Simulation summary

Task: estimate the SevenNet-0 (machine-learned potential) result for a chlorine-on-fluorine substitution in Rb2ZrF6 (P-3m1, No. 164) (1 of 18 replaced).
Answer: energy of substitution 2.12 eV